DFT results

Q: What does r2SCAN+rVV10 give for Ti5P2Te4 (space group R-3m, rhombohedral)?
A: The Ti 3d contribution to N(EF) in states per eV per Ti atom is 0.62, the P 3p contribution to N(EF) in states per eV per P atom is 0.036, the Te 5s contribution to N(EF) in states per eV per Te atom is 0.007 and the Te 5p contribution to N(EF) in states per eV per Te atom is 0.10.